First-principles data

B3LYP-D4/C-PCM with 12 explicit outer waters run on [SeO3]²⁻ anion in water, trigonal pyramidal, singlet finished: average Se–O(oxo) bond length = 1.718 angstrom, average number of solute–outer water hydrogen bonds with the solute as donor = 0.0, mean count of accepted hydrogen bonds from outer-sphere water = 8